{"compound": "Pt4SiGe", "space_group": "Cmmm", "method": "PET-OMAD-S (machine-learned potential)", "remark": "doubtful", "excess enthalpy over a mechanical mixture of I4/mmm Pt2Si and I4/mmm Pt2Ge [meV atom⁻¹]": 9.459}